First-principles data

Within PBE+D3(BJ), SnSi4C5 (space group R3m) (ε_biax = +0.75% in the (10-10) plane) is found to have an orientationally averaged effective hole mass (harmonic average) of 0.581 m0.

Within rev-vdW-DF2, BN (space group P-6m2) (-1% biaxial strain in the (0001) plane) (remark: doubtful) is found to have an orientationally averaged effective hole mass (harmonic average) of 0.901 m0.

BiMnS3 (space group C2/m) (under biaxial strain of +2.25% in the (010) plane, other dimensions fixed) was studied in rev-vdW-DF2 (remark: doubtful), where its orientationally averaged effective hole mass (harmonic average) equals 0.888 m0.

Within r2SCAN meta-GGA, CuGaW2O8 (space group C2/c) (ε_biax = +1% in the (100) plane) is found to have an orientationally averaged effective hole mass (harmonic average) of 2.621 m0, a strain energy per atom of 1.711 meV atom⁻¹ and a mean in-plane normal stress in the tension-positive convention of 2.760 GPa.

Within r2SCAN meta-GGA, Li2TaNbO6 (space group Pmm2) (remark: doubtful) is found to have an orientationally averaged effective hole mass (harmonic average) of 1.558 m0.

Within DFT (PBE), GaHfN2F (space group P-6m2) is found to have an orientationally averaged effective hole mass (harmonic average) of 0.256 m0.

InGa3S4 (space group P3m1) was studied in DFT-LDA, where its orientationally averaged effective hole mass (harmonic average) equals 0.325 m0.

CdZnS2 (space group P63mc) (ε_biax = +1% in the (10-10) plane) was studied in DFT-LDA, where its orientationally averaged effective hole mass (harmonic average) equals 0.382 m0, its strain energy per atom equals 1.480 meV atom⁻¹ and its mean in-plane normal stress in the tension-positive convention equals 1.097 GPa.

Ga4PAs3 (space group Amm2) (ε_biax = -3% in the (001) plane) was studied in PBEsol+SOC, where its orientationally averaged effective hole mass (harmonic average) equals 0.112 m0.

Within DFT-LDA, RbAgO (space group I4/mmm) (remark: doubtful) is found to have an orientationally averaged effective hole mass (harmonic average) of 2.857 m0.

Within DFT (PBEsol), In3Ga2AlP6 (space group Cm) is found to have an orientationally averaged effective hole mass (harmonic average) of 0.236 m0.

monoclinic ZrO2 (ε_biax = -4.5% in the (001) plane) was studied in DFT (PBEsol), where its orientationally averaged effective hole mass (harmonic average) equals 1.000 m0, its strain energy per atom equals 59.72 meV atom⁻¹ and its mean in-plane normal stress in the tension-positive convention equals -18.46 GPa.

AlB3N4 (space group P-6m2) was studied in DFT-LDA, where its orientationally averaged effective hole mass (harmonic average) equals 1.258 m0.

PbAl2ZrO6 (space group P4/mmm) was studied in DFT-LDA (remark: doubtful), where its orientationally averaged effective hole mass (harmonic average) equals 0.463 m0.

Li3PS2Se2 (space group Fmm2) ([001] axis strained uniaxially by -1.5%) was studied in rSCAN, where its orientationally averaged effective hole mass (harmonic average) equals 1.345 m0.

ScAlO3 (space group R3m) (uniaxial ε_[11-20] = +2%, ε⊥ = 0) was studied in rev-vdW-DF2, where its orientationally averaged effective hole mass (harmonic average) equals 0.900 m0, its strain energy per atom equals 3.880 meV atom⁻¹ and its σ (uniaxial, tension positive) equals 5.822 GPa.

Within WC, cubic Hf3N4 is found to have an orientationally averaged effective hole mass (harmonic average) of 0.599 m0.

Pb4SSe3 (space group Imm2) was studied in DFT-LDA, where its orientationally averaged effective hole mass (harmonic average) equals 0.202 m0.

Within DFT (PBE), Sc3InN4 (space group C2/m) (uniaxial ε_[001] = +1.5%, ε⊥ = 0) is found to have an orientationally averaged effective hole mass (harmonic average) of 0.481 m0, a strain energy per atom of 3.074 meV atom⁻¹ and a σ (uniaxial, tension positive) of 5.484 GPa.

Within DFT (PBEsol), In2ScAlN4 (space group Pm) (remark: doubtful) is found to have an orientationally averaged effective hole mass (harmonic average) of 0.385 m0.

Within PBE+D3, MgZnTe2 (space group P3m1) (+2.4% biaxial strain in the (0001) plane, other dimensions held) is found to have an orientationally averaged effective hole mass (harmonic average) of 0.305 m0, a strain energy per atom of 9.917 meV atom⁻¹ and a mean in-plane normal stress in the tension-positive convention of 2.089 GPa.

Sr3PCl3 (space group Pm-3m) was studied in DFT (PBE), where its orientationally averaged effective hole mass (harmonic average) equals 0.416 m0.

Sc5InN6 (space group Cmmm) was studied in LAK (remark: doubtful), where its orientationally averaged effective hole mass (harmonic average) equals 0.543 m0.

Within DFT (PBEsol), MgCd2Zn3O6 (space group Cm) (ε_biax = +1.2% in the (100) plane) is found to have an orientationally averaged effective hole mass (harmonic average) of 0.387 m0, a strain energy per atom of 1.459 meV atom⁻¹ and a mean in-plane normal stress in the tension-positive convention of 1.578 GPa.